Calculated properties

V_Ge near the interface of SiO2 on a strain-relaxed Si0.25Ge0.75(001) substrate, distance into Si0.25Ge0.75 from interface 2: 4.7 Å, first coordination shell of 3 Ge and 1 Si; TASK (remark: one site in one model; one charge is only metastable; a nearby site is lower; a lower state of another sort isn't counted; includes a wider rearrangement of the stack; the carrier is trapped on other atoms nearby; the same calculation in HSE06 missed its lab check); transition level above valence band of Si0.25Ge0.75 (+1/0): -0.48 eV